Y₃IrO₆ (R-3, rhombohedral)
functional: GW (G₀W₀@HSE06)
calculated band gap: 4.7 eV